Q: What does r2SCAN+U give for Ni5In2Si6O20 [P-1] (remark: the magnetic order is undecided)?
A: The magnetic moment is 0.06 Bohr magnetons per atom.

Task: estimate the r2SCAN+rVV10 result for pyrophanite (MnTiO3) [R-3].
Answer: magnetic moment 0.00 Bohr magnetons per atom

Q: What does DFT (r2SCAN) give for RbTaF6 [R-3]?
A: The magnetic moment is 0.00 Bohr magnetons per atom.

Q: What does DFT (r2SCAN) give for LaI3 [P63/m]?
A: The magnetic moment is 0.00 Bohr magnetons per atom.